Calculated properties

When B substituting for C (BC) in 3C-CSi [No. 216] (ground-state configuration in each charge state) is calculated with DD-r2SCAN (remark: not checked against measurements), the isotropic elastic dipole in charge state -1 with the Fermi level at the VBM (positive for lattice expansion) is 7.9 eV. We ran RPBE on a substitutional W impurity (WAl) in Al (remark: the same calculation in PBEsol missed its lab check) and found that its elastic dipole P, with P_ij = P δ_ij (positive for expansion of the host) is -2.5 eV. We ran RPBE on Ir substituting for Co (IrCo) in fluorite-type CoSi2 [No. 225] (remark: not checked against measurements) and found that its elastic dipole P, with P_ij = P δ_ij (positive for expansion of the host) is 8.5 eV. We ran RPBE on a substitutional Nb impurity (NbNi) in Ni (remark: this method missed its lab check) and found that its elastic dipole P, with P_ij = P δ_ij (positive for expansion of the host) is 7.1 eV. When a substitutional Ir impurity (IrSi) in Si (ground-state configuration in each charge state) is calculated with DD-r2SCAN, the isotropic elastic dipole in charge state +1 with the Fermi level at the VBM (positive for lattice expansion) is -1.6 eV. We ran r²SCAN on interstitial N in Au [Fm-3m] (in the lowest form on its migration path) (remark: the same calculation in PBEsol missed its lab check) and found that its elastic dipole P, with P_ij = P δ_ij (positive for expansion of the host) is 12.8 eV. When Zr substituting for Al (ZrAl) in B2 AlRu is calculated with r²SCAN (remark: not checked against measurements), the elastic dipole P, with P_ij = P δ_ij (positive for expansion of the host) is 11.8 eV. We ran PBEsol on a substitutional Cu impurity (CuTa) in Ta [No. 229] (remark: this method missed its lab check) and found that its elastic dipole P, with P_ij = P δ_ij (positive for expansion of the host) is -6.8 eV. When antisite As on the Ga sublattice (AsGa) in AsGa (ground-state configuration in each charge state) is calculated with HSE06, the isotropic elastic dipole in charge state +2 with the Fermi level at the VBM (positive for lattice expansion) is 3.0 eV. When Sb substituting for Ni (SbNi) in B2 AlNi [No. 221] is calculated with r²SCAN (remark: not checked against measurements), the elastic dipole P, with P_ij = P δ_ij (positive for expansion of the host) is 17.6 eV. We ran RPBE on Ge on Rh's site in Rh [Fm-3m] (remark: the same calculation in PBEsol missed its lab check) and found that its elastic dipole P, with P_ij = P δ_ij (positive for expansion of the host) is 0.7 eV. We ran r²SCAN on interstitial Cu in zinc-blende AlAs [F-43m] (in the lowest form on its migration path) (remark: not checked against measurements) and found that its isotropic elastic dipole in charge state +1 with the Fermi level at the VBM (positive for lattice expansion) is 2.7 eV. When interstitial Zn in C [Fd-3m] (in the lowest form on its migration path) is calculated with HSE06 (remark: the same calculation in r2SCAN missed its lab check), the isotropic elastic dipole in charge state +2 with the Fermi level at the VBM (positive for lattice expansion) is 46.5 eV. When Zr substituting for Sc (ZrSc) in L12 Al3Sc [No. 221] is calculated with PBEsol (remark: not checked against measurements), the elastic dipole P, with P_ij = P δ_ij (positive for expansion of the host) is -0.2 eV. We ran HSE06 on interstitial Li in zinc-blende SiGe [F-43m] (an ordered alloy, in the lowest form on its migration path) (remark: a rival form or path lies close; not checked against measurements) and found that its isotropic elastic dipole in charge state +1 with the Fermi level at the VBM (positive for lattice expansion) is 3.8 eV. When Ni on Ru's site in hcp Ru [P63/mmc] is calculated with r²SCAN (remark: the same calculation in PBEsol missed its lab check), the elastic dipole P, with P_ij = P δ_ij (positive for expansion of the host) is -5.2 eV. We ran RPBE on a substitutional Cu impurity (CuAg) in Ag (remark: the same calculation in PBEsol missed its lab check) and found that its elastic dipole P, with P_ij = P δ_ij (positive for expansion of the host) is -2.7 eV. We ran r²SCAN on the Zn vacancy (VZn) in zinc-blende SZn (ground-state configuration in each charge state) (remark: not checked against measurements) and found that its isotropic elastic dipole in charge state -2 with the Fermi level at the VBM (positive for lattice expansion) is -4.4 eV. We ran r²SCAN on Mn substituting for Ni (MnNi) in CaF2-type NiSi2 (remark: not checked against measurements) and found that its elastic dipole P, with P_ij = P δ_ij (positive for expansion of the host) is -5.1 eV. We ran DD-r2SCAN on Sc substituting for B (ScB) in zinc-blende BN (ground-state configuration in each charge state) (remark: not checked against measurements) and found that its diagonal component of the isotropic elastic dipole tensor, P_11 = P_22 = P_33 (charge state 0, positive for lattice expansion) is 34.6 eV. We ran RPBE on W substituting for Co (WCo) in B20 CoSi [No. 198] (remark: not checked against measurements) and found that its elastic dipole P, with P_ij = P δ_ij (positive for expansion of the host) is 14.4 eV. We ran HSE06 on Ga at an interstitial site (Ga_i) in MgO (in the lowest-lying minimum on its diffusion path) (remark: a rival form or path lies close; not checked against measurements) and found that its isotropic elastic dipole in charge state +3 with the Fermi level at the VBM (positive for lattice expansion) is 31.4 eV. We ran PBEsol on a substitutional Re impurity (ReIr) in Ir (remark: this method missed its lab check) and found that its elastic dipole P, with P_ij = P δ_ij (positive for expansion of the host) is 0.8 eV. We ran r²SCAN on Zr substituting for Ti (ZrTi) in NTi (remark: not checked against measurements) and found that its elastic dipole P, with P_ij = P δ_ij (positive for expansion of the host) is 10.8 eV. We ran PBEsol on a substitutional P impurity (PW) in W (remark: this method missed its lab check) and found that its elastic dipole P, with P_ij = P δ_ij (positive for expansion of the host) is -7.6 eV. When a substitutional Sc impurity (ScCu) in Cu is calculated with RPBE (remark: the same calculation in PBEsol missed its lab check), the elastic dipole P, with P_ij = P δ_ij (positive for expansion of the host) is 7.6 eV. When interstitial H in diamond-cubic Ge [Fd-3m] (in its lowest form at each charge) is calculated with DD-r2SCAN, the isotropic elastic dipole in charge state -1 with the Fermi level at the VBM (positive for lattice expansion) is 2.1 eV. When a substitutional Y impurity (YPt) in Pt is calculated with PBEsol (remark: this method missed its lab check), the elastic dipole P, with P_ij = P δ_ij (positive for expansion of the host) is 12.6 eV. When Sb on Zr's site in rock-salt ZrN [Fm-3m] is calculated with PBEsol (remark: not checked against measurements), the elastic dipole P, with P_ij = P δ_ij (positive for expansion of the host) is 8.9 eV. When In substituting for Ga (InGa) in GaP (ground-state configuration in each charge state) is calculated with r²SCAN (remark: not checked against measurements), the diagonal component of the isotropic elastic dipole tensor, P_11 = P_22 = P_33 (charge state 0, positive for lattice expansion) is 5.5 eV. When a substitutional In impurity (InFe) in ferrite (Fe) is calculated with PBEsol (remark: the same calculation in RPBE missed its lab check), the elastic dipole P, with P_ij = P δ_ij (positive for expansion of the host) is 11.6 eV.